Computed values

Within vdW-DF2, the (100) face of monoclinic YAgSnTe3 [No. 11] (8.5 Å slab) (remark: doubtful: it includes the strain energy of another functional's geometry) is found to have a surface energy of 0.31 J m⁻².
Within PBEsol, the (001) face of tetragonal LaIr4B4 [No. 86] (5.9 Å slab) is found to have a surface energy of 2.33 J m⁻².
The (001) face of monoclinic Y2PdGe [No. 11] (14.5 Å slab) was studied in HSEsol (remark: doubtful: it includes the strain energy of another functional's geometry), where its surface energy equals 1.39 J m⁻².
Within SevenNet-0 (machine-learned potential), the (100) face of monoclinic Ni3GeSi2 [No. 11] (11.4 Å slab) is found to have a surface energy of 1.25 J m⁻².
The (11-20) face of hexagonal Mo4InGeC2 [No. 187] (7.8 Å slab) was studied in HISS (remark: doubtful: it includes the strain energy of another functional's geometry), where its surface energy equals 2.24 J m⁻².
Within SevenNet-0 (machine-learned potential), the (100) face of orthorhombic gersdorffite (NiAsS) (8.4 Å slab) is found to have a surface energy of 0.30 J m⁻².
Within LDA, the (110) face of monoclinic Ba3In2Ge4 [No. 12] (8.4 Å slab) (remark: doubtful: it includes the strain energy of another functional's geometry) is found to have a surface energy of 0.72 J m⁻².
The (110) face of rocksalt AmP (11.9 Å slab) was studied in HSEsol (remark: doubtful: it includes the strain energy of another functional's geometry), where its surface energy equals 0.83 J m⁻².
The (101) surface of Rh5Pt2 [I4/mmm] (8.0 Å film) was studied in r2SCAN, where its surface energy equals 2.47 J m⁻².
Within r2SCAN, the (111) face of cubic K2IrBr6 (17.6 Å slab) is found to have a surface energy of 0.10 J m⁻².
Within r²SCAN+D3(BJ)-ATM, the (11-20) surface of InGa4P5 [R3m] (3.9 Å film) (remark: doubtful: it includes the strain energy of another functional's geometry) is found to have a surface energy of 0.75 J m⁻².
Within r²SCAN+SOC, the (0001) surface of RuRh [P-3m1] (17.1 Å film) (remark: doubtful: it includes the strain energy of another functional's geometry) is found to have a surface energy of 2.04 J m⁻².
The (001) face of orthorhombic Mg5Pt6In [No. 71] (12.5 Å slab) was studied in r2SCAN, where its surface energy equals 1.64 J m⁻².
In the lab, Fe (bcc, Im-3m) shows a mean surface energy of 2.1 J/m². Within rMS-RPBEl, the (111) face of cubic Fe [No. 225] (11.8 Å slab) (remark: doubtful) is found to have a surface energy of 2.35 J m⁻².
Within LDA, the (001) surface of IrNiO4 [P2/c] (10.0 Å film) (remark: doubtful: it includes the strain energy of another functional's geometry) is found to have a surface energy of 1.86 J m⁻².
The (110) face of cubic TiMnCoGe [No. 216] (8.1 Å slab) was studied in r2SCAN (remark: doubtful: it includes the strain energy of another functional's geometry), where its surface energy equals 1.90 J m⁻².